Calculations on the Fe_Mo defect in MoWS3Se (P3m1) (on 1 of 4 sublattice sites) with r2SCAN+D3(BJ) yield a theoretical energy of the lowest unoccupied state relative to the highest occupied state of 0.000 eV.